Calculated properties

1. rhombohedral K2Ni2PtO6 in R3, #146: r²SCAN calculated direct band gap 0.95 eV
2. KAlSiS4 in I-4: HSEsol calculated direct band gap 5.10 eV, density ρ 2.06 g/cc, signed distance to the hull of all other phases (positive above) 61 meV/atom
3. K2SiP2 in Ibam: HSE06 calculated direct band gap 2.54 eV
4. rock salt SrS in Fm-3m, #225: HSE06 calculated direct band gap 3.98 eV, density ρ 3.62 g/cc, signed distance to the hull of all other phases (positive above) -360 meV/atom [measured: smallest direct gap = 4.83 eV (NaCl type, single crystal, 2 K, direct gap at X point), density = 3.643 g/cm³]
5. rhombohedral ordered MgGe0.5Si0.5O3 in R3, #146: HSE06 calculated direct band gap 6.87 eV
6. orthorhombic NaAuS in Fddd, #70: HSE06 calculated direct band gap 2.88 eV
7. Rb6AuO2I in Fm-3m: HSE06 calculated direct band gap 1.86 eV
8. orthorhombic Y3BiThSe5 in Cmmm, #65: HSE06 calculated direct band gap 0.27 eV
9. Li3Br2Cl in P-3m1: HSE06 calculated direct band gap 6.29 eV
10. triclinic Cs2C7N10 in P1, #1: r2SCAN+rVV10 calculated direct band gap 2.54 eV
11. orthorhombic Cs2SnAs2 in Ibam, #72: HSE06 calculated direct band gap 1.87 eV, density ρ 4.36 g/cc, signed distance to the hull of all other phases (positive above) -68 meV/atom
12. ilmenite-type NiTiO3: HSE06 calculated direct band gap 4.23 eV